r²SCAN+rVV10 predicts that the reaction O-VCl3* + NH3 → O-VCl2(NH2)* + HCl (co-reactant's ligand exchange; following O-H* + VCl4 → O-VCl3* + HCl; the grafted V is bonded to one O and one OH of the surface) on α-cristobalite SiO2(101) with 4.9 single silanols per nm² (1.63 nm² cell) has a change in activation energy on including ZPE, with the adsorbed state as the initial state of -0.20 eV, a zero-point vibrational energy (ZPVE) correction to the TS energy, relative to the separated reactants of -0.08 eV, a zero-point vibrational energy (ZPVE) correction to the adsorption energy of the reactant before it reacts of 0.12 eV and a zero-point correction to ΔE_rxn, from the separated reactants to the separated products of -0.12 eV.